Calculated properties

Task: estimate the DFT (r2SCAN) result for the (0001) face of Sc6Sn2O in P-3m1.
Answer: work function φ 3.66 eV